- Ta at the Mo(110)/α-Al₂O₃(0001) coincidence interface with Al-terminated α-Al₂O₃, most stable site, one solute atom per 0.77 nm², matched at 11:4 surface cells, rotated by 7.1°, Al2O3 strained by 2.4% and -3.9%: DFT-r2SCAN (remark: an idealized interface, with no sites tried inside the Al2O3) shortest Ta-O distance from the solute 1.96 Å, shortest Ta-Mo distance from the solute 2.70 Å, Bader charge of the Ta solute 1.60 e, Voronoi volume of the Ta solute 13.5 Å³
- tantalum at the coincidence-lattice interface of molybdenum (110) with the oxygen-terminated (0001) face of α-quartz SiO₂, most stable site, one solute atom per 1.19 nm², matched at 17:6 surface cells, rotated by 4.7°, SiO2 strained by -0.9% and -4.3%: DFT-r2SCAN (remark: an idealized interface, with no sites tried inside the SiO2; the partner has distorted) shortest Ta-O distance from the solute 2.20 Å, shortest Ta-Mo distance from the solute 2.71 Å, shortest Ta-Si distance from the solute 2.90 Å, Bader charge of the Ta solute 1.21 e, Voronoi volume of the Ta solute 14.5 Å³